PBE gives CaHfPd4P4 (calcium hafnium palladium phosphide) (C2/m) (-1% [010] uniaxial strain) a calculated band gap of 0.00 eV. PBEsol gives double perovskite strontium magnesium tungstate (I4/m) (-0.8% [001] uniaxial strain) a mean transverse strain of 0.251 %.